{"compound": "monoclinic CaP3", "space_group": "C2/m", "method": "DFT-r2SCAN", "P 3p orbital occupancy per atom": 3.7, "band center ε_3p − E_F of occupied P states [eV]": -4.24}
{"compound": "monoclinic K2PuS3", "space_group": "C2/m", "method": "r2SCAN+rVV10", "K 3p orbital occupancy per atom": 6.0, "VBM-referenced center of mass of the occupied K 3p partial DOS [eV]": -13.01, "Pu 6d orbital occupancy per atom": 2.4, "Pu 5f orbital occupancy per atom": 5.0, "VBM-referenced center of mass of the occupied Pu 5f partial DOS [eV]": -1.26, "S 3p orbital occupancy per atom": 4.7}
{"compound": "monoclinic LaPdScS3", "space_group": "P21/m", "method": "DFT-r2SCAN", "La 5d orbital occupancy per atom": 1.8, "La 4f orbital occupancy per atom": 0.2, "band center ε_4f − E_F of occupied La states [eV]": -2.83, "Pd 4d orbital occupancy per atom": 9.2, "band center ε_4d − E_F of occupied Pd states [eV]": -2.90, "Sc 3d orbital occupancy per atom": 1.7}
{"compound": "monoclinic Mg2ZnIn3", "space_group": "Cm", "method": "DFT-r2SCAN", "Zn 3d orbital occupancy per atom": 10, "band center ε_3d − E_F of occupied Zn states [eV]": -7.69, "In 5s orbital occupancy per atom": 1.4, "band center ε_5s − E_F of occupied In states [eV]": -5.40, "In 5p orbital occupancy per atom": 2.6, "band center ε_5p − E_F of occupied In states [eV]": -3.19}